[r2SCAN+rVV10] clean TiN(100) surface, reaction Mo(CO)6 → Mo(CO)5* + CO* at a full inhibitor layer of pyridine (bound by pyridine → C5H4N* + ½ H2; 4.5 per nm²), less one molecule per cell,, in-plane cell area 1.78 nm²: reacting Mo-C distance at the transition state = 3.02 Å, reacting C-Ti distance at the transition state = 4.02 Å